Relaxed structures from a DFT study of these cases, among others:
- the reaction Co(CH3)* + F* + CH4(g) → Co(CH3)2* + HF(g) at a top Co atom (originally bonded to 5 F) on CoF2(110)
- the reaction Co(CH3)2* → Co vacancy + Co(CH3)2(g) at a top Co atom (originally bonded to 5 F) on CoF2(110)
- the reaction Co* + 2 F* → Co vacancy + CoF2(g) at a top Co atom (originally bonded to 5 F) on CoF2(110)
- the reaction Co* + 2 F* + 2 CH4(g) → Co vacancy + Co(CH3)2(g) + 2 HF(g) at a top Co atom (originally bonded to 5 F) on CoF2(110)
- the vacancy left by removing a top Co atom (originally bonded to 5 F) and 2 F on CoF2(110)
- the etch reaction CoF2(s) + 2 CH4(g) → Co(CH3)2(g) + 2 HF(g) of bulk CoF2 (P42/mnm)
- the reaction Co(CH3)* + F* + Al(CH3)3(g) → Co(CH3)2* + AlF(CH3)2(g) at a top Co atom (originally bonded to 5 F) on CoF2(110)
- the reaction Co* + 2 F* + 2 Al(CH3)3(g) → Co vacancy + Co(CH3)2(g) + 2 AlF(CH3)2(g) at a top Co atom (originally bonded to 5 F) on CoF2(110)

They can include metastable forms and reference structures, such as a clean host or a free molecule. Learned potentials proposed many of the starting structures, and made any amorphous part.

A slab (C2Co36F70H6), relaxed in r2SCAN+rVV10 with the first 30 atoms held:
114
Lattice="11.5765 0 0 -4.1447 10.8092 0 0 0 27.5" pbc="T T F"
F 0.19 0.276 6.003
F 9.145 2.075 6.001
F 6.523 3.876 6
F 3.904 5.678 6.001
F 1.286 7.481 6.003
F -1.335 9.284 6.003
F 6.504 1.039 6.898
F 3.883 2.842 6.898
F 1.262 4.644 6.903
F -1.357 6.446 6.908
F 7.601 8.246 6.908
F 4.981 10.047 6.903
Co 10.297 0.946 7.121
Co 7.676 2.747 7.12
Co 5.057 4.548 7.12
Co 2.437 6.349 7.122
Co -0.183 8.152 7.122
Co -2.804 9.954 7.122
Co 4.515 0.954 7.244
Co 1.894 2.757 7.248
Co 2.992 9.961 7.248
F 2.507 0.842 7.344
F -0.114 2.643 7.347
F 8.842 4.444 7.35
Co -0.726 4.559 7.258
F 6.224 6.244 7.349
Co 8.232 6.361 7.263
F 3.605 8.045 7.347
Co 5.613 8.161 7.257
F 0.984 9.848 7.343
F 8.842 1.623 8.472
F 6.215 3.446 8.505
F 3.598 5.241 8.501
F 1.005 7.057 8.491
F -1.622 8.874 8.487
F 7.328 10.66 8.499
F 4.537 1.008 9.211
F 1.926 2.814 9.215
F -0.724 4.611 9.233
F 8.289 6.424 9.205
F 5.661 8.19 9.235
F 3.035 10.002 9.216
F 8.353 3.747 10.335
F 2.033 0.154 10.384
Co 8.937 1.799 10.435
F -0.574 1.92 10.364
F 5.707 5.541 10.388
F 3.138 7.346 10.384
F 0.504 9.172 10.35
Co 3.153 1.79 10.468
Co 0.519 3.587 10.467
Co 6.326 3.6 10.511
Co 3.688 5.38 10.49
Co 1.087 7.196 10.472
Co 6.905 7.153 10.537
Co -1.541 8.971 10.467
Co 4.268 8.989 10.492
Co 1.626 10.802 10.464
Co 7.426 10.776 10.489
F 6.887 1.622 10.596
F 1.655 5.223 10.648
Co 9.469 5.411 10.589
F -0.928 7.032 10.589
F 8.003 8.842 10.638
F 5.386 10.635 10.636
F 4.263 3.424 10.662
F 8.105 6.198 11.739
F 2.836 9.796 11.738
F 4.381 0.792 11.765
F 1.789 2.595 11.752
F -0.838 4.282 11.767
F 5.495 7.997 11.772
F 8.988 1.923 12.408
F 6.336 3.631 12.531
F 1.226 7.362 12.464
F -1.446 9.115 12.464
F 0.108 0.051 12.56
F 3.7 5.472 12.566
F 4.863 9.987 13.47
Co 10.151 0.791 13.63
F -1.167 6.359 13.617
Co 4.375 0.798 13.717
F 6.386 0.998 13.724
Co 1.724 2.562 13.692
Co -0.875 4.493 13.739
Co 5.587 8.053 13.729
Co 2.886 9.869 13.693
F 3.769 2.716 13.81
Co 4.958 4.431 13.836
F 1.229 4.522 13.841
Co 2.337 6.285 13.793
Co -2.782 9.679 13.845
Co 7.674 2.646 13.856
Co -0.21 8.006 13.874
F 2.346 0.684 14.048
F -0.218 2.41 13.979
F 6.152 6.222 13.972
F 3.549 7.967 14.024
F 0.906 9.754 14.037
F 8.96 4.046 14.307
F 7.066 9.082 14.47
F 8.806 1.348 14.89
H 3.32 4.782 14.944
F 1.131 7.082 15.034
F -1.562 8.861 15.045
F 6.314 3.461 15.103
C 4.021 5.23 15.7
Co 6.072 5.337 15.859
H 3.704 6.267 15.858
H 3.736 4.665 16.593
H 7.922 6.216 17.284
C 6.837 6.171 17.425
H 6.459 7.191 17.55
H 6.613 5.599 18.33

A slab (C2Co36F70H6), relaxed in r2SCAN+rVV10 with the first 30 atoms held:
114
Lattice="11.5765 0 0 -4.1447 10.8092 0 0 0 27.5" pbc="T T F"
F 0.19 0.276 6.003
F 9.145 2.075 6.001
F 6.523 3.876 6
F 3.904 5.678 6.001
F 1.286 7.481 6.003
F -1.335 9.284 6.003
F 6.504 1.039 6.898
F 3.883 2.842 6.898
F 1.262 4.644 6.903
F -1.357 6.446 6.908
F 7.601 8.246 6.908
F 4.981 10.047 6.903
Co 10.297 0.946 7.121
Co 7.676 2.747 7.12
Co 5.057 4.548 7.12
Co 2.437 6.349 7.122
Co -0.183 8.152 7.122
Co -2.804 9.954 7.122
Co 4.515 0.954 7.244
Co 1.894 2.757 7.248
Co 2.992 9.961 7.248
F 2.507 0.842 7.344
F -0.114 2.643 7.347
F 8.842 4.444 7.35
Co -0.726 4.559 7.258
F 6.224 6.244 7.349
Co 8.232 6.361 7.263
F 3.605 8.045 7.347
Co 5.613 8.161 7.257
F 0.984 9.848 7.343
F 8.837 1.633 8.47
F 6.224 3.44 8.492
F 3.607 5.247 8.492
F 1.007 7.066 8.506
F -1.627 8.86 8.487
F 7.325 10.652 8.483
F 4.545 1.003 9.205
F 1.918 2.807 9.211
F -0.738 4.617 9.236
F 8.265 6.42 9.22
F 5.657 8.176 9.248
F 3.045 9.988 9.214
F 2.041 0.15 10.35
F -0.577 1.952 10.336
Co 8.946 1.789 10.433
F 8.35 3.746 10.377
F 5.738 5.54 10.406
F 3.151 7.346 10.41
F 0.499 9.159 10.358
Co 1.626 10.788 10.443
Co 3.153 1.787 10.458
Co 0.528 3.603 10.466
Co 6.323 3.584 10.478
Co 3.706 5.378 10.479
Co 1.095 7.189 10.505
Co -1.541 8.971 10.468
Co 4.278 8.987 10.524
Co 7.429 10.797 10.458
F 6.897 1.609 10.605
F 4.279 3.408 10.592
F 1.668 5.223 10.607
Co 9.459 5.418 10.588
F -0.937 7.031 10.626
Co 6.896 7.178 10.573
F 8.004 8.852 10.648
F 5.392 10.638 10.589
F 2.794 9.767 11.722
F 4.388 0.79 11.75
F 1.799 2.596 11.754
F -0.797 4.358 11.778
F 8.103 6.204 11.775
F 5.54 8.085 11.847
F 9.042 1.89 12.41
F 0.136 0.143 12.471
F 6.291 3.573 12.513
F 3.788 5.41 12.493
F 1.208 7.3 12.509
F -1.467 9.121 12.471
F 4.712 10.129 13.444
Co 4.324 0.757 13.697
Co 10.185 0.794 13.744
Co 1.793 2.623 13.703
Co -0.798 4.38 13.747
H 6.675 6.051 13.714
Co 2.759 9.774 13.679
F 6.346 0.946 13.76
Co 7.609 2.54 13.752
F 3.833 2.712 13.797
Co 4.975 4.414 13.83
F 1.284 4.541 13.772
Co 5.629 8.355 13.848
Co -2.865 9.771 13.768
F -1.211 6.23 13.869
Co 2.434 6.282 13.889
Co -0.278 7.926 13.91
F 8.84 4.103 14.004
F 2.337 0.719 14.059
F -0.169 2.453 14.059
F 3.574 8.018 14.056
F 0.785 9.719 14.057
C 6.677 6.79 14.531
F 6.934 9.919 14.632
H 7.703 7.138 14.72
F 8.822 1.531 14.94
F 6.42 3.705 15.037
F 3.806 5.355 15.017
F -1.812 8.726 14.955
F 1.139 7.162 15.051
H 6.123 6.506 15.434
Co 7.897 5.093 15.488
H -1.873 6.11 16.896
C 8.921 5.373 17.11
H 9.388 4.444 17.45
H 8.293 5.759 17.919

A slab (C2Co36F70H6), relaxed in r2SCAN+rVV10 with the first 30 atoms held:
114
Lattice="11.5765 0 0 -4.1447 10.8092 0 0 0 27.5" pbc="T T F"
F 0.19 0.276 6.003
F 9.145 2.075 6.001
F 6.523 3.876 6
F 3.904 5.678 6.001
F 1.286 7.481 6.003
F -1.335 9.284 6.003
F 6.504 1.039 6.898
F 3.883 2.842 6.898
F 1.262 4.644 6.903
F -1.357 6.446 6.908
F 7.601 8.246 6.908
F 4.981 10.047 6.903
Co 10.297 0.946 7.121
Co 7.676 2.747 7.12
Co 5.057 4.548 7.12
Co 2.437 6.349 7.122
Co -0.183 8.152 7.122
Co -2.804 9.954 7.122
Co 4.515 0.954 7.244
Co 1.894 2.757 7.248
Co 2.992 9.961 7.248
F 2.507 0.842 7.344
F -0.114 2.643 7.347
F 8.842 4.444 7.35
Co -0.726 4.559 7.258
F 6.224 6.244 7.349
Co 8.232 6.361 7.263
F 3.605 8.045 7.347
Co 5.613 8.161 7.257
F 0.984 9.848 7.343
F 8.861 1.615 8.47
F 6.213 3.441 8.471
F 3.597 5.241 8.489
F 1.002 7.054 8.488
F -1.623 8.877 8.476
F 7.32 10.671 8.495
F 4.52 0.979 9.209
F 1.886 2.772 9.219
F -0.742 4.574 9.238
F 8.249 6.43 9.218
F 3.074 9.996 9.217
F 5.676 8.207 9.263
F 8.347 3.746 10.307
F 0.556 9.162 10.333
F 2.049 0.144 10.384
Co 8.902 1.805 10.42
Co 6.31 3.631 10.447
F 5.711 5.581 10.385
F 3.148 7.373 10.393
Co -1.498 8.959 10.446
F 6.875 1.648 10.514
Co 3.158 1.79 10.478
F -0.602 1.911 10.476
Co 0.511 3.583 10.487
Co 3.684 5.396 10.479
Co 1.101 7.183 10.482
Co 4.292 8.996 10.534
Co 1.647 10.805 10.451
Co 7.447 10.753 10.457
F 4.262 3.424 10.575
F 1.638 5.21 10.586
Co 9.463 5.41 10.563
F -0.924 7.016 10.554
Co 6.903 7.18 10.644
F 8.043 8.834 10.621
F 5.404 10.669 10.73
F 4.455 0.847 11.77
F 1.785 2.593 11.764
F -0.873 4.273 11.797
F 8.12 6.137 11.76
F 2.935 9.941 11.757
F 5.537 8.15 11.888
F 8.793 1.95 12.441
F 6.308 3.636 12.443
F -1.273 9.118 12.41
F 0.16 0.007 12.521
F 3.655 5.425 12.473
F 1.202 7.281 12.469
Co 10.239 0.998 13.285
Co 4.5 0.916 13.723
Co 1.884 2.721 13.715
F -1.2 6.373 13.672
Co -2.641 9.771 13.721
Co 2.94 9.955 13.714
F 3.877 2.808 13.83
Co -0.828 4.524 13.76
Co 4.985 4.584 13.849
F 6.15 6.174 13.804
F 3.519 8.096 13.809
F 7.617 8.388 13.787
F 2.461 0.772 13.911
F 6.553 1.101 13.897
F -0.094 2.324 13.938
Co 7.513 2.923 13.858
F 1.175 4.544 13.938
Co 2.406 6.333 13.883
Co -0.172 8.035 13.879
Co 5.559 8.147 13.921
F 4.938 10.371 13.893
F 0.967 9.854 13.973
F 9.219 3.571 14.453
F 3.614 5.327 15.035
F -1.472 9.038 15.023
F 6.241 3.63 15.07
F 1.137 7.209 15.065
Co 7.322 6.959 15.311
H -2.093 5.713 15.919
C 5.619 8.229 15.995
H 4.607 7.883 16.229
H 5.688 9.295 16.235
C 8.625 6.103 16.47
H 6.238 7.742 16.783
H 8.158 5.282 17.023
H -2.581 6.847 17.185

A slab (C2Co36F70H6, net moment 3.8 μB), relaxed in r2SCAN+rVV10 with the first 30 atoms held:
114
Lattice="11.5765 0 0 -4.1447 10.8092 0 0 0 27.5" pbc="T T F"
F 0.19 0.276 6.003
F 9.145 2.075 6.001
F 6.523 3.876 6
F 3.904 5.678 6.001
F 1.286 7.481 6.003
F -1.335 9.284 6.003
F 6.504 1.039 6.898
F 3.883 2.842 6.898
F 1.262 4.644 6.903
F -1.357 6.446 6.908
F 7.601 8.246 6.908
F 4.981 10.047 6.903
Co 10.297 0.946 7.121
Co 7.676 2.747 7.12
Co 5.057 4.548 7.12
Co 2.437 6.349 7.122
Co -0.183 8.152 7.122
Co -2.804 9.954 7.122
Co 4.515 0.954 7.244
Co 1.894 2.757 7.248
Co 2.992 9.961 7.248
F 2.507 0.842 7.344
F -0.114 2.643 7.347
F 8.842 4.444 7.35
Co -0.726 4.559 7.258
F 6.224 6.244 7.349
Co 8.232 6.361 7.263
F 3.605 8.045 7.347
Co 5.613 8.161 7.257
F 0.984 9.848 7.343
F 8.82 1.636 8.476
F 6.231 3.449 8.504
F 3.61 5.219 8.478
F 0.969 7.057 8.477
F -1.621 8.867 8.521
F 7.339 10.637 8.477
F 4.55 1.004 9.222
F 1.951 2.795 9.215
F -0.742 4.651 9.235
F 5.704 8.178 9.234
F 3.007 10.029 9.215
F 8.259 6.398 9.285
F -0.593 1.951 10.253
F 3.13 7.35 10.255
F 2.042 0.142 10.421
Co 8.951 1.778 10.44
Co 0.533 3.581 10.438
F 8.363 3.747 10.417
Co 3.696 5.391 10.443
F 5.746 5.547 10.416
Co 1.095 7.184 10.441
Co 4.248 8.986 10.437
F 0.498 9.164 10.422
Co 7.412 10.801 10.44
Co 3.168 1.793 10.494
Co 6.336 3.603 10.478
Co -1.536 8.99 10.51
Co 1.636 10.806 10.494
F 1.653 5.223 10.557
Co 9.466 5.412 10.618
Co 6.905 7.173 10.617
F 5.382 10.618 10.554
F 6.897 1.649 10.672
F 4.311 3.426 10.672
F -0.951 7.048 10.685
F 8.017 8.841 10.683
F -0.82 4.303 11.731
F 5.407 7.98 11.73
F 4.415 0.809 11.761
F 1.798 2.622 11.757
F 2.901 9.824 11.757
F 8.058 6.11 11.957
F 0.034 0.319 12.404
F 9.053 1.797 12.427
F 3.682 5.493 12.431
F 1.381 7.352 12.405
F 6.47 3.799 12.574
F -1.433 9.141 12.633
F -1.071 6.428 13.503
F 7.48 8.508 13.502
Co -0.058 8.044 13.643
Co -2.95 10.03 13.643
Co 4.434 0.839 13.74
Co 7.744 2.602 13.729
Co 1.907 2.72 13.734
Co -0.591 4.587 13.668
Co 4.899 4.556 13.739
Co 5.587 8.297 13.666
Co 2.952 9.964 13.734
F 6.452 1.092 13.815
F 3.944 2.812 13.813
F 9.021 4.195 13.783
F 1.374 4.666 13.803
F 5.929 6.326 13.79
F 4.96 10.162 13.802
Co 10.307 1.011 13.888
Co 7.532 5.344 13.943
Co 2.494 6.382 13.889
F 2.438 0.754 14.012
F -0.111 2.667 14.019
F 3.624 8.059 14.02
F 0.927 9.755 14.012
H 8.812 7.202 14.795
F 8.871 1.742 15.036
F 3.687 5.304 15.04
F 1.071 7.189 14.977
F 7.424 10.779 14.977
H 6.146 3.351 15.101
C 8.273 6.421 15.326
C 6.769 4.241 15.377
H 8.95 5.825 15.941
H 7.475 6.842 15.94
H 7.568 3.839 16.006
H 6.126 4.85 16.018

A slab (C2Co36F70H6, net moment 4 μB), relaxed in r2SCAN+rVV10 with the first 30 atoms held:
114
Lattice="11.5765 0 0 -4.1447 10.8092 0 0 0 27.5" pbc="T T F"
F 0.19 0.276 6.003
F 9.145 2.075 6.001
F 6.523 3.876 6
F 3.904 5.678 6.001
F 1.286 7.481 6.003
F -1.335 9.284 6.003
F 6.504 1.039 6.898
F 3.883 2.842 6.898
F 1.262 4.644 6.903
F -1.357 6.446 6.908
F 7.601 8.246 6.908
F 4.981 10.047 6.903
Co 10.297 0.946 7.121
Co 7.676 2.747 7.12
Co 5.057 4.548 7.12
Co 2.437 6.349 7.122
Co -0.183 8.152 7.122
Co -2.804 9.954 7.122
Co 4.515 0.954 7.244
Co 1.894 2.757 7.248
Co 2.992 9.961 7.248
F 2.507 0.842 7.344
F -0.114 2.643 7.347
F 8.842 4.444 7.35
Co -0.726 4.559 7.258
F 6.224 6.244 7.349
Co 8.232 6.361 7.263
F 3.605 8.045 7.347
Co 5.613 8.161 7.257
F 0.984 9.848 7.343
F 8.84 1.637 8.485
F 6.224 3.442 8.49
F 3.607 5.238 8.487
F 0.974 7.051 8.48
F -1.63 8.858 8.508
F 7.33 10.637 8.482
F 4.536 0.988 9.215
F 1.925 2.788 9.213
F -0.72 4.645 9.229
F 5.687 8.202 9.24
F 3.028 9.99 9.216
F 8.268 6.434 9.252
F -0.612 1.962 10.29
F 3.153 7.333 10.312
F 2.025 0.127 10.392
F 8.35 3.763 10.351
F 5.751 5.544 10.386
Co 1.108 7.173 10.443
F 0.491 9.139 10.383
Co 7.397 10.807 10.445
Co 3.149 1.776 10.491
Co 8.929 1.795 10.47
Co 0.522 3.588 10.458
Co 6.316 3.577 10.477
Co 3.709 5.37 10.474
Co 9.468 5.403 10.55
Co -1.54 8.982 10.49
Co 4.271 8.972 10.5
Co 1.63 10.782 10.473
F 6.896 1.609 10.605
F 4.275 3.405 10.599
F 1.663 5.214 10.582
Co 6.888 7.181 10.566
F 5.368 10.635 10.606
F -0.948 7.042 10.679
F 8.013 8.848 10.703
F 4.365 0.726 11.745
F 1.733 2.566 11.734
F 2.843 9.743 11.729
F -0.838 4.363 11.75
F 5.486 7.965 11.802
F 8.089 6.151 11.852
F 0.04 0.282 12.421
F 1.337 7.314 12.421
F 9.025 2.007 12.462
F 6.343 3.637 12.482
F 3.774 5.44 12.479
F -1.415 9.135 12.618
H 5.946 6.009 13.327
F -1.307 6.448 13.495
F 6.451 0.921 13.619
F 3.733 2.705 13.578
Co -0.11 7.998 13.645
F 7.74 8.222 13.555
Co -2.954 9.96 13.634
F 4.887 10.107 13.552
Co 4.433 0.825 13.721
Co 1.742 2.63 13.709
Co -0.801 4.479 13.709
F 1.208 4.594 13.685
Co 2.9 9.836 13.696
Co 10.182 0.936 13.836
Co 7.591 2.667 13.837
Co 4.9 4.29 13.844
Co 5.618 8.253 13.788
Co 2.451 6.263 13.866
Co 8.277 6.36 13.91
F 8.789 4.445 13.998
F 2.388 0.692 14.072
F -0.223 2.588 14.109
F 3.567 8.001 14.078
F 0.877 9.702 14.065
C 6.446 6.092 14.309
H 6.371 5.203 14.947
F 0.955 7.031 14.929
F 7.237 10.518 14.875
F 8.774 1.64 15.004
F 6.057 3.156 14.986
F 3.587 5.149 15.015
H 5.954 6.856 14.966
C 8.626 6.683 15.769
H -1.875 6.874 15.867
H 8.064 7.551 16.124
H 8.362 5.808 16.365

A slab (C2Co36F70H6, net moment 4 μB), relaxed in r2SCAN+rVV10 with the first 30 atoms held:
114
Lattice="11.5765 0 0 -4.1447 10.8092 0 0 0 27.5" pbc="T T F"
F 0.19 0.276 6.003
F 9.145 2.075 6.001
F 6.523 3.876 6
F 3.904 5.678 6.001
F 1.286 7.481 6.003
F -1.335 9.284 6.003
F 6.504 1.039 6.898
F 3.883 2.842 6.898
F 1.262 4.644 6.903
F -1.357 6.446 6.908
F 7.601 8.246 6.908
F 4.981 10.047 6.903
Co 10.297 0.946 7.121
Co 7.676 2.747 7.12
Co 5.057 4.548 7.12
Co 2.437 6.349 7.122
Co -0.183 8.152 7.122
Co -2.804 9.954 7.122
Co 4.515 0.954 7.244
Co 1.894 2.757 7.248
Co 2.992 9.961 7.248
F 2.507 0.842 7.344
F -0.114 2.643 7.347
F 8.842 4.444 7.35
Co -0.726 4.559 7.258
F 6.224 6.244 7.349
Co 8.232 6.361 7.263
F 3.605 8.045 7.347
Co 5.613 8.161 7.257
F 0.984 9.848 7.343
F 8.847 1.669 8.484
F 6.253 3.482 8.518
F 3.639 5.263 8.489
F 1.007 7.082 8.492
F -1.615 8.88 8.5
F 7.345 10.675 8.493
F 4.536 0.98 9.219
F 1.922 2.771 9.213
F -0.77 4.566 9.228
F 8.204 6.343 9.248
F 5.622 8.121 9.238
F 3.01 9.975 9.22
F 2.048 0.164 10.441
Co 8.966 1.77 10.449
F -0.572 1.953 10.406
Co 3.169 1.801 10.498
Co 0.538 3.601 10.46
Co 6.325 3.581 10.507
F 8.356 3.749 10.518
F 1.643 5.239 10.468
Co 3.68 5.396 10.458
Co 9.474 5.414 10.55
F 5.743 5.536 10.545
F -0.975 7.041 10.523
Co 1.063 7.194 10.484
F 3.118 7.369 10.455
Co -1.535 8.997 10.491
Co 4.278 8.99 10.506
F 0.517 9.171 10.454
F 5.406 10.618 10.5
Co 1.646 10.806 10.487
Co 7.436 10.789 10.484
F 6.915 1.639 10.594
F 4.301 3.433 10.591
Co 6.888 7.187 10.563
F 8.008 8.831 10.565
F 4.485 0.906 11.771
F 1.846 2.724 11.754
F -0.757 4.474 11.757
F 5.575 8.099 11.81
F 2.969 9.929 11.76
F 8.203 6.322 11.859
F 9.015 1.648 12.432
F 3.517 5.342 12.439
F 0.959 7.117 12.482
F -1.524 9.035 12.497
F -4.113 10.792 12.491
F 6.265 3.469 12.637
H 7.663 8.452 13.269
F 8.764 4.249 13.571
F 6.181 6.005 13.633
F 2.474 0.907 13.716
Co 4.477 0.898 13.748
Co 7.733 2.574 13.683
Co 1.855 2.796 13.727
Co -0.8 4.503 13.713
Co 4.901 4.544 13.671
F 3.443 7.984 13.694
F 0.988 9.799 13.734
Co 2.965 9.932 13.731
F -0.173 2.59 13.79
Co 5.439 7.998 13.805
Co 10.308 0.857 13.873
Co 8.124 6.151 13.918
Co 2.315 6.33 13.872
F -1.478 6.373 13.943
Co -0.239 8.12 13.87
Co -2.72 10.05 13.885
F 6.488 1.065 14.037
F 3.901 2.868 14.031
F 1.182 4.653 14.026
F 4.932 9.997 14.009
C 7.747 7.97 14.26
F 3.817 5.538 14.936
H 6.875 8.203 14.926
H -3.01 8.334 14.892
F 8.96 1.841 14.971
F 1.092 7.312 15.05
F -1.271 9.335 15.039
F 0.075 0.042 15.052
C 7.998 5.784 15.797
H 8.138 4.703 15.921
H 7.023 6.075 16.192
H 8.786 6.313 16.338

A slab (C2Co36F70H6), relaxed in r2SCAN+rVV10 with the first 30 atoms held:
114
Lattice="11.5765 0 0 -4.1447 10.8092 0 0 0 27.5" pbc="T T F"
F 0.19 0.276 6.003
F 9.145 2.075 6.001
F 6.523 3.876 6
F 3.904 5.678 6.001
F 1.286 7.481 6.003
F -1.335 9.284 6.003
F 6.504 1.039 6.898
F 3.883 2.842 6.898
F 1.262 4.644 6.903
F -1.357 6.446 6.908
F 7.601 8.246 6.908
F 4.981 10.047 6.903
Co 10.297 0.946 7.121
Co 7.676 2.747 7.12
Co 5.057 4.548 7.12
Co 2.437 6.349 7.122
Co -0.183 8.152 7.122
Co -2.804 9.954 7.122
Co 4.515 0.954 7.244
Co 1.894 2.757 7.248
Co 2.992 9.961 7.248
F 2.507 0.842 7.344
F -0.114 2.643 7.347
F 8.842 4.444 7.35
Co -0.726 4.559 7.258
F 6.224 6.244 7.349
Co 8.232 6.361 7.263
F 3.605 8.045 7.347
Co 5.613 8.161 7.257
F 0.984 9.848 7.343
F 8.835 1.629 8.467
F 6.219 3.439 8.49
F 3.603 5.244 8.494
F 1.007 7.066 8.508
F -1.625 8.86 8.488
F 7.325 10.646 8.48
F 4.544 1.004 9.205
F 1.92 2.812 9.212
F -0.736 4.62 9.237
F 8.271 6.426 9.219
F 5.659 8.179 9.247
F 3.045 9.988 9.215
F 2.045 0.152 10.344
F -0.575 1.945 10.32
Co 8.947 1.792 10.429
F 8.348 3.747 10.355
F 5.732 5.542 10.396
F 3.151 7.347 10.405
F 0.501 9.16 10.36
Co 1.628 10.792 10.444
Co 3.154 1.79 10.458
Co 0.521 3.597 10.467
Co 6.324 3.589 10.477
Co 3.701 5.378 10.481
Co 1.097 7.191 10.506
Co -1.538 8.971 10.469
Co 4.279 8.988 10.525
Co 7.431 10.792 10.454
F 6.896 1.614 10.605
F 4.281 3.411 10.605
F 1.659 5.221 10.624
Co 9.458 5.414 10.587
F -0.935 7.029 10.634
Co 6.896 7.175 10.57
F 5.394 10.639 10.586
F 8.009 8.848 10.65
F 2.8 9.775 11.726
F 4.393 0.803 11.753
F 1.805 2.612 11.757
F -0.832 4.312 11.778
F 8.092 6.185 11.77
F 5.539 8.078 11.843
F 9.041 1.916 12.402
F 0.154 0.148 12.459
F 6.325 3.608 12.514
F 3.789 5.425 12.497
F 1.227 7.305 12.51
F -1.452 9.143 12.469
F 4.758 10.152 13.406
Co 4.354 0.797 13.699
Co 10.215 0.828 13.728
Co 1.814 2.651 13.704
Co -0.723 4.494 13.741
H 6.686 6.064 13.706
Co 2.808 9.837 13.682
F 6.371 0.999 13.751
Co 7.66 2.586 13.759
F 3.851 2.751 13.814
Co 5.009 4.448 13.827
F 1.307 4.575 13.841
F -1.229 6.319 13.782
Co 5.665 8.382 13.839
Co -2.842 9.799 13.773
Co 2.471 6.329 13.897
Co -0.248 7.984 13.902
F 2.364 0.746 14.046
F -0.15 2.481 13.999
F 8.946 4.107 14.116
F 3.599 8.069 14.068
F 0.829 9.76 14.05
C 6.715 6.814 14.512
F 6.957 9.944 14.632
H 7.752 7.145 14.67
F 8.838 1.52 14.934
F 6.462 3.739 15.034
F 3.856 5.411 15.014
F 1.147 7.181 15.05
F -1.767 8.784 14.967
H 6.18 6.547 15.432
Co 7.918 5.126 15.525
H -1.94 6.232 16.983
C 8.85 5.496 17.184
H 9.307 4.589 17.592
H 8.171 5.91 17.934
